{"formula": "IrSn4", "sg": "P4/nbm", "case": "(100) surface, 6.3 Å film", "xc": "WC", "remark": "doubtful: it includes the strain energy of another functional's geometry", "surface energy [J/m²]": 0.68}